Relaxed structures from a DFT study of B at the coincidence interface of Cu(111) with Al-terminated α-Al2O3(0001)

They can include metastable forms and reference structures, such as a clean host or a free molecule. Learned potentials proposed many of the starting structures, and made any amorphous part.

A periodic cell (Al32Cu95O48), relaxed in r2SCAN with the first 29 atoms held:
175
Lattice="8.8491 2.1896 0 -6.3208 6.5688 0 0 0 25.072" pbc="T T T"
O 0.329 1.472 20.946
O -5.209 5.547 20.946
O 1.09 8.306 20.946
O -2.054 2.278 20.986
O 4.766 2.576 20.965
O 2.378 3.343 20.965
O -0.176 3.919 20.971
O -2.837 4.761 20.971
O 4.236 5.027 20.965
O 1.584 5.838 20.986
O -0.777 6.645 20.971
O -3.319 7.209 20.986
Al 1.89 1.812 21.514
Al 6.335 2.918 21.514
Al -1.263 5.108 21.515
Al 3.155 6.215 21.514
Cu -2.489 2.88 23.58
Cu 0.013 2.957 23.582
Cu -3.765 5.079 23.582
Cu 1.279 5.161 23.58
Cu -2.58 7.284 23.58
Cu -0.038 7.289 23.582
Cu 2.517 2.939 23.73
Cu 5.046 2.898 23.73
Cu 3.817 5.109 23.73
Cu 1.235 0.764 23.788
Cu 7.571 2.875 23.788
Cu 2.574 7.307 23.788
Cu -1.263 5.108 23.91
Cu -1.248 2.212 0.647
Cu -3.776 6.541 0.648
Cu 1.238 6.565 0.648
Cu 1.248 2.205 0.692
Cu 3.779 2.181 0.661
Cu 6.316 2.162 0.692
Cu -2.556 4.339 0.685
Cu 0.048 4.369 0.685
Cu 2.533 4.392 0.662
Cu 5.071 4.366 0.662
Cu -6.319 6.566 0.727
Cu -1.28 6.61 0.685
Cu 3.819 6.573 0.692
Cu 2.522 1.445 2.715
Cu -0.001 1.457 2.744
Cu 5.049 1.462 2.741
Cu -1.26 3.646 2.72
Cu 1.277 3.644 2.741
Cu 3.793 3.642 2.721
Cu 6.33 3.639 2.715
Cu -5.052 5.83 2.744
Cu -2.527 5.825 2.72
Cu -0.006 5.833 2.72
Cu 2.526 5.84 2.715
Cu 5.052 5.819 2.741
Cu 1.261 8.018 2.743
Cu 1.262 0.719 4.802
Cu -2.525 2.904 4.782
Cu -0.004 2.911 4.785
Cu 2.527 2.909 4.789
Cu 5.054 2.912 4.789
Cu 7.583 2.91 4.802
Cu -3.793 5.1 4.785
Cu -1.267 5.099 4.785
Cu 1.263 5.108 4.783
Cu 3.788 5.098 4.788
Cu -2.539 7.287 4.783
Cu -0.003 7.287 4.785
Cu 2.525 7.29 4.802
Cu 1.253 2.179 6.846
Cu 3.773 2.177 6.845
Cu 6.317 2.173 6.846
Cu -2.535 4.368 6.832
Cu -0.005 4.367 6.832
Cu 2.529 4.38 6.846
Cu 5.059 4.356 6.846
Cu -1.269 6.558 6.832
Cu 3.79 6.562 6.845
Cu -1.268 2.178 6.867
Cu -3.8 6.556 6.866
Cu 1.257 6.56 6.866
Cu 2.523 8.747 6.873
Cu -0.003 1.438 8.933
Cu 2.492 1.44 8.936
Cu 5.02 1.445 8.867
Cu 3.786 3.632 8.894
Cu 6.332 3.61 8.936
Cu -1.289 3.651 8.896
Cu 1.275 3.658 8.867
Cu -5.068 5.821 8.934
Cu -2.511 5.829 8.898
Cu -0.014 5.798 8.897
Cu 5.062 5.797 8.867
Cu 2.531 5.851 8.932
Cu 1.258 8.018 8.935
Cu 0.057 2.986 10.848
Cu 2.496 2.933 10.945
Cu 5.037 2.861 10.942
Cu -3.757 4.994 10.856
Cu 3.825 5.1 10.936
Cu -0.113 7.29 10.853
Cu -2.504 2.874 11.013
Cu 1.264 5.133 11.015
Cu -2.573 7.266 11.013
Cu 1.221 0.712 11.072
Cu 7.597 2.87 11.074
Cu -1.272 5.087 11.078
Cu 2.541 7.312 11.067
Cu -0.864 2.355 12.835
Cu 3.792 3.646 12.829
Cu -3.845 6.123 12.837
Cu 0.913 6.829 12.836
Al -3.152 3.403 13.546
Al 1.158 4.323 13.549
Al -1.794 7.593 13.544
Al -6.319 6.566 13.705
O 3.342 2.159 13.989
O 5.308 3.999 13.987
O 2.733 4.781 13.992
O -1.604 3.618 14.326
O 0.196 5.556 14.327
O -2.382 6.146 14.326
O -1.084 1.14 14.406
O 0.769 2.854 14.357
O -4.229 4.473 14.358
O -4.787 6.934 14.405
O 2.081 7.245 14.405
O -0.33 7.992 14.357
Al 2.074 1.946 15.191
Al 6.126 3.008 15.191
Al 3.18 5.987 15.192
Al -1.263 5.106 15.263
Al -0.622 2.511 15.591
Al -3.832 5.85 15.592
Al 0.664 6.961 15.592
O 2.903 0.836 16.51
O -0.325 4.061 16.545
O 6.674 4.282 16.51
O -2.638 4.818 16.546
O 1.803 5.825 16.511
O -0.827 6.442 16.545
O 0.524 1.491 16.561
O 7.295 1.894 16.561
O 4.934 2.556 16.594
O 2.277 3.205 16.594
O 4.168 5.182 16.594
O 3.561 7.557 16.561
Al -3.102 3.345 17.421
Al 3.793 3.648 17.387
Al 1.183 4.396 17.421
Al -6.32 6.567 17.413
Al -1.87 7.581 17.421
Al 1.816 1.791 17.85
Al 6.39 2.864 17.85
Al -1.263 5.108 17.896
Al 3.174 6.289 17.85
O 3.441 2.222 18.672
O 5.204 4.056 18.672
O 2.735 4.666 18.672
O -0.976 1.045 18.761
O 0.855 3.029 18.77
O -1.789 3.597 18.761
O -4.123 4.312 18.77
O 0.308 5.408 18.761
O -2.308 6.318 18.761
O -4.926 6.89 18.762
O 2.112 7.388 18.762
O -0.522 7.982 18.77
Al -0.631 2.547 19.815
Al -3.797 5.841 19.815
Al 0.639 6.936 19.815
Al -3.163 3.307 20.043
Al 3.793 3.648 19.97
Al 1.246 4.364 20.043
Al -6.32 6.568 20.024
Al -1.873 7.654 20.043

A slab (Al32BCu94O48), relaxed in r2SCAN with the first 29 atoms held:
175
Lattice="8.8491 2.1896 0 -6.3208 6.5688 0 0 0 36.88" pbc="T T F"
O 0.33 1.472 13.375
O -2.054 2.278 13.415
O 4.767 2.576 13.393
O 2.378 3.343 13.393
O -0.175 3.919 13.4
O -2.837 4.761 13.4
O 4.237 5.027 13.393
O -5.208 5.547 13.375
O 1.584 5.838 13.415
O -0.777 6.645 13.4
O -3.318 7.209 13.415
O 1.09 8.306 13.375
Al 1.89 1.812 13.943
Al 6.336 2.918 13.943
Al -1.263 5.108 13.944
Al 3.155 6.215 13.943
Cu -2.489 2.88 16.008
Cu 0.013 2.957 16.011
Cu -3.764 5.079 16.011
Cu 1.28 5.161 16.008
Cu -2.579 7.284 16.008
Cu -0.038 7.289 16.011
Cu 1.235 0.764 16.216
Cu 2.517 2.939 16.158
Cu 5.047 2.898 16.158
Cu 7.571 2.875 16.216
Cu 3.818 5.109 16.158
Cu 2.575 7.307 16.216
Cu -1.263 5.108 16.338
Al -3.159 3.283 6.5
Al 1.266 4.379 6.5
Al -6.319 6.568 6.5
Al -1.895 7.663 6.5
O -1.109 1.205 6.766
O 3.316 2.299 6.766
O 0.777 2.815 6.766
O -1.56 3.643 6.767
O 5.201 3.91 6.766
O -4.268 4.489 6.766
O 2.864 4.737 6.766
O 0.155 5.583 6.767
O -2.383 6.099 6.767
O -4.72 6.927 6.766
O 2.041 7.194 6.766
O -0.297 8.021 6.766
Al 1.898 1.824 7.717
Al 6.322 2.919 7.717
Al -1.263 5.108 7.72
Al 3.162 6.203 7.717
Al -0.631 2.554 7.954
Al 3.794 3.649 7.954
Al -3.791 5.838 7.954
Al 0.633 6.933 7.954
O 2.886 0.793 8.974
O 0.512 1.485 8.972
O 7.309 1.888 8.972
O 4.935 2.58 8.975
O 2.298 3.195 8.975
O -0.276 4.077 8.976
O 6.721 4.29 8.974
O -2.649 4.77 8.976
O 4.149 5.171 8.975
O 1.775 5.863 8.974
O -0.863 6.478 8.976
O 3.561 7.573 8.972
Al -3.159 3.284 9.879
Al 1.265 4.378 9.879
Al -6.319 6.568 9.873
Al -1.894 7.663 9.879
Al 1.899 1.825 10.303
Al 6.32 2.919 10.303
Al -1.263 5.108 10.305
Al 3.162 6.201 10.303
O -0.982 1.035 11.194
O 3.445 2.126 11.203
O 0.86 3.013 11.196
O -1.775 3.619 11.204
O 5.287 4.108 11.203
O -4.139 4.317 11.196
O 2.65 4.712 11.203
O 0.284 5.409 11.204
O -2.297 6.297 11.204
O -4.931 6.902 11.194
O 2.124 7.388 11.194
O -0.51 7.995 11.196
Al -0.633 2.554 12.204
Al 3.794 3.649 12.213
Al -3.79 5.84 12.204
Al 0.635 6.931 12.204
Al -6.319 6.568 12.437
Al 4.432 1.099 12.451
Al 1.266 4.371 12.451
Al 5.683 5.476 12.451
Cu -1.248 2.211 18.141
Cu -3.773 6.54 18.142
Cu 1.238 6.563 18.144
Cu 1.25 2.203 18.184
Cu 3.778 2.179 18.159
Cu 6.317 2.161 18.183
Cu -2.557 4.338 18.183
Cu 0.049 4.368 18.184
Cu 2.534 4.394 18.159
Cu 5.073 4.363 18.16
Cu -1.279 6.608 18.186
Cu 3.818 6.572 18.186
Cu 2.531 8.754 18.236
Cu 2.523 1.441 20.217
Cu 0.001 1.459 20.246
Cu 5.051 1.459 20.24
Cu -1.26 3.642 20.219
Cu 1.28 3.642 20.24
Cu 3.794 3.641 20.221
Cu 6.334 3.636 20.213
Cu -5.047 5.826 20.248
Cu -2.526 5.822 20.224
Cu -0.003 5.829 20.224
Cu 2.526 5.839 20.218
Cu 5.053 5.816 20.243
Cu 1.259 8.013 20.246
Cu 1.263 0.718 22.309
Cu -2.524 2.899 22.286
Cu 0.005 2.914 22.292
Cu 2.529 2.907 22.295
Cu 5.056 2.91 22.287
Cu 7.589 2.905 22.302
Cu -3.79 5.091 22.298
Cu -1.264 5.089 22.29
Cu 1.266 5.104 22.295
Cu 3.784 5.098 22.297
Cu -2.535 7.282 22.288
Cu -0.006 7.279 22.293
Cu 2.529 7.289 22.308
Cu 3.783 2.172 24.345
Cu 6.321 2.166 24.338
Cu 5.05 4.364 24.345
Cu -1.274 6.536 24.343
Cu -1.248 2.178 24.352
Cu 1.258 2.178 24.368
Cu -2.531 4.348 24.354
Cu 0.005 4.369 24.361
Cu 2.521 4.369 24.369
Cu -3.802 6.546 24.367
Cu 1.262 6.564 24.374
Cu 3.791 6.557 24.369
Cu 2.524 8.744 24.396
Cu 2.516 1.438 26.421
Cu 5.053 1.413 26.359
Cu -1.243 3.638 26.417
Cu 1.268 3.623 26.443
Cu 3.776 3.63 26.404
Cu 6.343 3.632 26.356
Cu -5.07 5.811 26.448
Cu -2.538 5.788 26.402
Cu -0.007 5.828 26.42
Cu 2.529 5.822 26.439
Cu 5.042 5.801 26.426
Cu -0.002 1.449 26.461
Cu 1.243 8.019 26.476
Cu 5.104 2.869 28.302
Cu -2.469 2.948 28.425
Cu 1.21 5.12 28.444
Cu -2.562 7.196 28.419
Cu 1.241 0.687 28.486
Cu 0.02 2.908 28.543
Cu -3.806 5.073 28.466
Cu -1.268 5.096 28.503
Cu -0.023 7.267 28.546
Cu 2.515 7.263 28.509
Cu 2.539 2.834 28.553
Cu 7.591 2.917 28.551
Cu 3.825 5.087 28.58
B 3.993 3.489 29.951
Cu 4.698 1.664 30.336
Cu 5.924 3.816 30.342
Cu 2.304 4.387 30.403

A slab (Al32Cu95O48), relaxed in r2SCAN with the first 29 atoms held:
175
Lattice="8.8491 2.1896 0 -6.3208 6.5688 0 0 0 36.88" pbc="T T F"
O 0.33 1.472 13.375
O -2.054 2.278 13.415
O 4.767 2.576 13.393
O 2.378 3.343 13.393
O -0.175 3.919 13.4
O -2.837 4.761 13.4
O 4.237 5.027 13.393
O -5.208 5.547 13.375
O 1.584 5.838 13.415
O -0.777 6.645 13.4
O -3.318 7.209 13.415
O 1.09 8.306 13.375
Al 1.89 1.812 13.943
Al 6.336 2.918 13.943
Al -1.263 5.108 13.944
Al 3.155 6.215 13.943
Cu -2.489 2.88 16.008
Cu 0.013 2.957 16.011
Cu -3.764 5.079 16.011
Cu 1.28 5.161 16.008
Cu -2.579 7.284 16.008
Cu -0.038 7.289 16.011
Cu 1.235 0.764 16.216
Cu 2.517 2.939 16.158
Cu 5.047 2.898 16.158
Cu 7.571 2.875 16.216
Cu 3.818 5.109 16.158
Cu 2.575 7.307 16.216
Cu -1.263 5.108 16.338
Al -3.159 3.284 6.5
Al 1.266 4.379 6.5
Al -6.319 6.568 6.5
Al -1.895 7.663 6.5
O -1.109 1.205 6.766
O 3.316 2.299 6.766
O 0.777 2.815 6.766
O -1.56 3.643 6.767
O 5.201 3.91 6.766
O -4.268 4.489 6.766
O 2.864 4.737 6.766
O 0.155 5.583 6.767
O -2.383 6.099 6.767
O -4.72 6.927 6.766
O 2.041 7.194 6.766
O -0.297 8.021 6.766
Al 1.898 1.824 7.718
Al 6.322 2.919 7.717
Al -1.263 5.108 7.72
Al 3.162 6.203 7.717
Al -0.631 2.554 7.954
Al 3.794 3.649 7.954
Al -3.791 5.838 7.954
Al 0.633 6.933 7.954
O 2.886 0.793 8.974
O 0.511 1.485 8.972
O 7.309 1.888 8.972
O 4.935 2.58 8.975
O 2.298 3.195 8.975
O -0.276 4.077 8.976
O 6.721 4.29 8.974
O -2.649 4.77 8.976
O 4.149 5.171 8.975
O 1.775 5.863 8.974
O -0.863 6.478 8.976
O 3.562 7.573 8.972
Al -3.159 3.284 9.879
Al 1.265 4.378 9.879
Al -6.319 6.568 9.873
Al -1.894 7.663 9.879
Al 1.899 1.825 10.303
Al 6.321 2.919 10.303
Al -1.263 5.108 10.305
Al 3.163 6.201 10.303
O -0.982 1.035 11.194
O 3.445 2.126 11.203
O 0.86 3.013 11.196
O -1.775 3.619 11.204
O 5.287 4.108 11.203
O -4.139 4.317 11.196
O 2.65 4.712 11.203
O 0.284 5.409 11.204
O -2.297 6.297 11.204
O -4.931 6.902 11.194
O 2.124 7.388 11.194
O -0.51 7.995 11.196
Al -0.633 2.554 12.204
Al 3.794 3.649 12.213
Al -3.79 5.84 12.204
Al 0.635 6.931 12.204
Al -6.319 6.568 12.437
Al 4.432 1.099 12.451
Al 1.267 4.37 12.451
Al 5.683 5.476 12.451
Cu -1.248 2.211 18.144
Cu -3.774 6.539 18.141
Cu 1.237 6.561 18.143
Cu 1.25 2.202 18.184
Cu 3.778 2.178 18.158
Cu 6.316 2.161 18.183
Cu -2.557 4.336 18.183
Cu 0.048 4.367 18.184
Cu 2.533 4.392 18.159
Cu 5.072 4.363 18.16
Cu -1.28 6.607 18.187
Cu 3.817 6.57 18.185
Cu 2.53 8.752 18.234
Cu 2.523 1.438 20.215
Cu 0 1.455 20.243
Cu 5.049 1.459 20.241
Cu -1.26 3.642 20.225
Cu 1.277 3.637 20.24
Cu 3.794 3.638 20.219
Cu 6.332 3.635 20.215
Cu -5.047 5.822 20.246
Cu -2.528 5.819 20.224
Cu -0.006 5.827 20.225
Cu 2.524 5.836 20.216
Cu 5.052 5.815 20.245
Cu 1.258 8.01 20.243
Cu 1.264 0.712 22.301
Cu -2.526 2.901 22.291
Cu -0.001 2.906 22.294
Cu 2.529 2.902 22.288
Cu 5.056 2.911 22.29
Cu 7.586 2.904 22.299
Cu -3.792 5.089 22.307
Cu -1.27 5.093 22.3
Cu 1.262 5.097 22.288
Cu 3.784 5.094 22.294
Cu -2.534 7.278 22.287
Cu -0.009 7.279 22.294
Cu 2.526 7.283 22.303
Cu 3.786 2.171 24.342
Cu 6.317 2.17 24.344
Cu -1.262 2.173 24.365
Cu 1.261 2.167 24.353
Cu -2.535 4.353 24.372
Cu -0.007 4.361 24.351
Cu 2.521 4.361 24.357
Cu 5.05 4.365 24.354
Cu -3.795 6.547 24.371
Cu -1.274 6.546 24.366
Cu 3.785 6.55 24.371
Cu 1.257 6.552 24.359
Cu 2.526 8.741 24.373
Cu -0.002 1.441 26.439
Cu 2.528 1.429 26.418
Cu 5.049 1.434 26.396
Cu -1.264 3.631 26.434
Cu 1.246 3.617 26.4
Cu 3.78 3.624 26.409
Cu 6.321 3.625 26.398
Cu -5.059 5.815 26.431
Cu -2.527 5.801 26.437
Cu -0.004 5.805 26.413
Cu 2.518 5.807 26.43
Cu 5.039 5.805 26.435
Cu 1.257 8.01 26.419
Cu 2.488 2.857 28.431
Cu 5.06 2.884 28.404
Cu 0.029 7.238 28.443
Cu 1.251 0.69 28.484
Cu -2.527 2.936 28.462
Cu -0.046 2.878 28.529
Cu 7.596 2.881 28.502
Cu -3.799 5.085 28.474
Cu -1.258 5.095 28.536
Cu 1.254 5.094 28.465
Cu 3.781 5.094 28.529
Cu -2.54 7.243 28.489
Cu 2.535 7.274 28.462
Cu 5.154 1.459 30.345
Cu 1.359 3.662 30.348
Cu 3.766 3.449 30.39
Cu 6.202 3.663 30.355

A slab (Al32BCu94O48), relaxed in r2SCAN with the first 29 atoms held:
175
Lattice="8.8491 2.1896 0 -6.3208 6.5688 0 0 0 36.88" pbc="T T F"
O 0.33 1.472 13.375
O -2.054 2.278 13.415
O 4.767 2.576 13.393
O 2.378 3.343 13.393
O -0.175 3.919 13.4
O -2.837 4.761 13.4
O 4.237 5.027 13.393
O -5.208 5.547 13.375
O 1.584 5.838 13.415
O -0.777 6.645 13.4
O -3.318 7.209 13.415
O 1.09 8.306 13.375
Al 1.89 1.812 13.943
Al 6.336 2.918 13.943
Al -1.263 5.108 13.944
Al 3.155 6.215 13.943
Cu -2.489 2.88 16.008
Cu 0.013 2.957 16.011
Cu -3.764 5.079 16.011
Cu 1.28 5.161 16.008
Cu -2.579 7.284 16.008
Cu -0.038 7.289 16.011
Cu 1.235 0.764 16.216
Cu 2.517 2.939 16.158
Cu 5.047 2.898 16.158
Cu 7.571 2.875 16.216
Cu 3.818 5.109 16.158
Cu 2.575 7.307 16.216
Cu -1.263 5.108 16.338
Al -3.159 3.283 6.5
Al 1.266 4.379 6.5
Al -6.319 6.568 6.5
Al -1.895 7.663 6.5
O -1.109 1.205 6.765
O 3.316 2.299 6.766
O 0.777 2.815 6.766
O -1.56 3.643 6.767
O 5.201 3.91 6.766
O -4.268 4.489 6.766
O 2.864 4.737 6.766
O 0.155 5.583 6.767
O -2.383 6.099 6.767
O -4.72 6.927 6.765
O 2.041 7.194 6.765
O -0.297 8.021 6.766
Al 1.898 1.824 7.717
Al 6.322 2.919 7.717
Al -1.263 5.108 7.72
Al 3.162 6.203 7.717
Al -0.631 2.554 7.954
Al 3.794 3.649 7.954
Al -3.791 5.838 7.954
Al 0.633 6.933 7.954
O 2.886 0.793 8.974
O 0.512 1.485 8.971
O 7.309 1.888 8.971
O 4.935 2.58 8.974
O 2.298 3.195 8.974
O -0.276 4.077 8.976
O 6.721 4.29 8.974
O -2.649 4.77 8.976
O 4.149 5.171 8.974
O 1.775 5.863 8.974
O -0.863 6.478 8.976
O 3.561 7.573 8.971
Al -3.159 3.284 9.878
Al 1.265 4.378 9.878
Al -6.319 6.568 9.873
Al -1.894 7.663 9.879
Al 1.899 1.825 10.303
Al 6.321 2.919 10.303
Al -1.263 5.108 10.305
Al 3.163 6.201 10.303
O -0.982 1.035 11.194
O 3.445 2.126 11.203
O 0.86 3.013 11.196
O -1.775 3.619 11.204
O 5.287 4.108 11.203
O -4.139 4.317 11.196
O 2.65 4.712 11.203
O 0.284 5.409 11.204
O -2.297 6.297 11.204
O -4.931 6.902 11.194
O 2.124 7.388 11.194
O -0.51 7.995 11.196
Al -0.633 2.554 12.204
Al 3.794 3.649 12.213
Al -3.79 5.84 12.204
Al 0.635 6.931 12.204
Al -6.319 6.568 12.437
Al 4.432 1.099 12.451
Al 1.267 4.37 12.451
Al 5.683 5.476 12.451
Cu -1.251 2.21 18.142
Cu -3.776 6.537 18.14
Cu 1.235 6.561 18.146
Cu 1.247 2.201 18.187
Cu 3.777 2.177 18.159
Cu 6.315 2.159 18.183
Cu -2.559 4.335 18.181
Cu 0.049 4.367 18.184
Cu 2.532 4.391 18.16
Cu 5.071 4.361 18.159
Cu -1.28 6.606 18.186
Cu 3.815 6.569 18.186
Cu 2.528 8.753 18.234
Cu 2.519 1.437 20.214
Cu -0.009 1.455 20.249
Cu 5.048 1.456 20.243
Cu -1.261 3.64 20.219
Cu 1.275 3.637 20.244
Cu 3.791 3.634 20.223
Cu 6.329 3.629 20.213
Cu -5.052 5.824 20.244
Cu -2.529 5.819 20.219
Cu -0.008 5.826 20.227
Cu 2.521 5.834 20.218
Cu 5.049 5.811 20.238
Cu 1.258 8.011 20.247
Cu 1.249 0.717 22.3
Cu -2.526 2.89 22.273
Cu -0.006 2.91 22.3
Cu 2.526 2.896 22.294
Cu 5.054 2.9 22.298
Cu 7.575 2.897 22.32
Cu -3.794 5.085 22.285
Cu -1.269 5.088 22.294
Cu 1.26 5.097 22.294
Cu 3.783 5.089 22.293
Cu -2.538 7.276 22.285
Cu -0.006 7.279 22.297
Cu 2.526 7.283 22.307
Cu -2.535 4.327 24.333
Cu 5.054 4.354 24.339
Cu -3.822 6.546 24.328
Cu -1.27 6.546 24.349
Cu 6.294 2.146 24.392
Cu -1.259 2.169 24.372
Cu 1.256 2.174 24.371
Cu 3.786 2.157 24.359
Cu -0.005 4.366 24.366
Cu 2.52 4.357 24.355
Cu 3.795 6.549 24.366
Cu 1.259 6.556 24.366
Cu 2.513 8.738 24.394
Cu -2.572 5.769 26.308
Cu 2.524 1.429 26.424
Cu 1.276 3.63 26.43
Cu 3.792 3.625 26.386
Cu 6.338 3.623 26.387
Cu -1.259 3.652 26.44
Cu 0.001 5.83 26.422
Cu 2.518 5.828 26.409
Cu 5.053 5.79 26.428
Cu 0.007 1.449 26.457
Cu 4.986 1.367 26.538
Cu -5.091 5.808 26.456
Cu 1.234 8.008 26.469
B -2.97 6.831 27.993
Cu 5.146 3.013 28.368
Cu 3.793 5.106 28.435
Cu -1.396 5.314 28.45
Cu 1.341 0.728 28.528
Cu -0.008 2.947 28.474
Cu 2.528 2.912 28.508
Cu 7.659 2.941 28.518
Cu -2.485 2.959 28.492
Cu -3.848 5.059 28.536
Cu 1.184 5.098 28.452
Cu 0.065 7.312 28.591
Cu 2.516 7.296 28.561
Cu 4.089 1.175 29.555
Cu 2.524 5.578 30.338
Cu 6.129 2.352 30.387
Cu 3.988 3.595 30.364

A slab (Al32BCu94O48), relaxed in r2SCAN with the first 29 atoms held:
175
Lattice="8.8491 2.1896 0 -6.3208 6.5688 0 0 0 36.88" pbc="T T F"
O 0.33 1.472 13.375
O -2.054 2.278 13.415
O 4.767 2.576 13.393
O 2.378 3.343 13.393
O -0.175 3.919 13.4
O -2.837 4.761 13.4
O 4.237 5.027 13.393
O -5.208 5.547 13.375
O 1.584 5.838 13.415
O -0.777 6.645 13.4
O -3.318 7.209 13.415
O 1.09 8.306 13.375
Al 1.89 1.812 13.943
Al 6.336 2.918 13.943
Al -1.263 5.108 13.944
Al 3.155 6.215 13.943
Cu -2.489 2.88 16.008
Cu 0.013 2.957 16.011
Cu -3.764 5.079 16.011
Cu 1.28 5.161 16.008
Cu -2.579 7.284 16.008
Cu -0.038 7.289 16.011
Cu 1.235 0.764 16.216
Cu 2.517 2.939 16.158
Cu 5.047 2.898 16.158
Cu 7.571 2.875 16.216
Cu 3.818 5.109 16.158
Cu 2.575 7.307 16.216
Cu -1.263 5.108 16.338
Al -3.159 3.283 6.5
Al 1.266 4.379 6.5
Al -6.319 6.568 6.5
Al -1.895 7.663 6.5
O -1.109 1.205 6.766
O 3.316 2.299 6.766
O 0.777 2.815 6.766
O -1.56 3.643 6.767
O 5.201 3.91 6.766
O -4.268 4.489 6.766
O 2.864 4.737 6.766
O 0.155 5.583 6.767
O -2.383 6.099 6.767
O -4.72 6.927 6.765
O 2.041 7.194 6.766
O -0.297 8.021 6.766
Al 1.898 1.824 7.717
Al 6.322 2.919 7.717
Al -1.263 5.108 7.72
Al 3.162 6.203 7.717
Al -0.631 2.554 7.954
Al 3.794 3.649 7.954
Al -3.791 5.838 7.954
Al 0.633 6.933 7.954
O 2.886 0.793 8.974
O 0.511 1.485 8.971
O 7.309 1.888 8.971
O 4.935 2.58 8.975
O 2.298 3.195 8.975
O -0.276 4.077 8.976
O 6.721 4.29 8.974
O -2.649 4.77 8.976
O 4.149 5.171 8.975
O 1.775 5.863 8.974
O -0.863 6.478 8.976
O 3.561 7.573 8.971
Al -3.159 3.284 9.879
Al 1.265 4.378 9.879
Al -6.319 6.568 9.873
Al -1.894 7.663 9.879
Al 1.899 1.825 10.303
Al 6.32 2.919 10.303
Al -1.263 5.108 10.305
Al 3.163 6.201 10.303
O -0.982 1.035 11.194
O 3.445 2.126 11.203
O 0.86 3.013 11.196
O -1.775 3.619 11.204
O 5.287 4.108 11.203
O -4.139 4.317 11.196
O 2.65 4.712 11.203
O 0.284 5.409 11.204
O -2.297 6.297 11.204
O -4.931 6.902 11.194
O 2.124 7.388 11.194
O -0.51 7.995 11.196
Al -0.633 2.554 12.204
Al 3.794 3.648 12.213
Al -3.79 5.84 12.204
Al 0.634 6.931 12.204
Al -6.319 6.568 12.437
Al 4.432 1.099 12.451
Al 1.266 4.37 12.451
Al 5.683 5.477 12.451
Cu -1.25 2.211 18.145
Cu -3.776 6.54 18.143
Cu 1.236 6.565 18.141
Cu 1.249 2.202 18.185
Cu 3.777 2.179 18.158
Cu 6.315 2.162 18.186
Cu -2.557 4.337 18.181
Cu 0.049 4.368 18.182
Cu 2.534 4.393 18.158
Cu 5.072 4.364 18.16
Cu -1.281 6.609 18.186
Cu 3.817 6.572 18.182
Cu 2.529 8.755 18.236
Cu 2.52 1.441 20.218
Cu 5.045 1.461 20.244
Cu -1.258 3.646 20.222
Cu 1.277 3.64 20.239
Cu 3.792 3.638 20.218
Cu 6.331 3.638 20.219
Cu -5.049 5.826 20.246
Cu -2.528 5.82 20.22
Cu -0.008 5.833 20.219
Cu 2.523 5.842 20.21
Cu 5.053 5.819 20.239
Cu 1.256 8.015 20.247
Cu -0.002 1.458 20.251
Cu 1.258 0.713 22.313
Cu -2.521 2.908 22.286
Cu 0.001 2.914 22.3
Cu 2.526 2.901 22.289
Cu 5.052 2.91 22.294
Cu 7.581 2.907 22.314
Cu -3.79 5.095 22.299
Cu -1.265 5.1 22.298
Cu 1.261 5.11 22.277
Cu 3.786 5.101 22.277
Cu -2.543 7.275 22.285
Cu -0.015 7.287 22.297
Cu 2.523 7.293 22.303
Cu 3.779 2.151 24.335
Cu 2.521 4.367 24.324
Cu 5.057 4.37 24.328
Cu 3.787 6.565 24.347
Cu -1.258 2.179 24.371
Cu 1.257 2.169 24.367
Cu 6.31 2.172 24.373
Cu -2.521 4.374 24.357
Cu 0.005 4.379 24.351
Cu -3.808 6.543 24.392
Cu -1.29 6.557 24.37
Cu 1.243 6.572 24.354
Cu 2.518 8.742 24.405
Cu 3.788 3.595 26.332
Cu 2.515 1.43 26.44
Cu 5.034 1.442 26.433
Cu 1.268 3.636 26.399
Cu 6.318 3.636 26.404
Cu -1.244 3.655 26.408
Cu -0.029 5.848 26.409
Cu 2.498 5.839 26.354
Cu 5.072 5.84 26.364
Cu 0.001 1.444 26.462
Cu -5.074 5.804 26.497
Cu -2.563 5.824 26.487
Cu 1.257 8.008 26.485
Cu 3.779 5.064 28.232
Cu -2.458 2.921 28.417
Cu 1.179 5.124 28.415
Cu 1.263 0.713 28.531
Cu 0.001 2.925 28.495
Cu 2.462 2.911 28.461
Cu 5.111 2.921 28.459
Cu 7.598 2.911 28.504
Cu -1.287 5.118 28.483
Cu -0.03 7.304 28.512
Cu -2.544 7.305 28.553
Cu 2.514 7.265 28.648
Cu -3.806 5.066 28.663
B 3.761 6.251 29.887
Cu 2.575 4.673 30.311
Cu 4.982 4.7 30.312
Cu 3.795 2.478 30.366
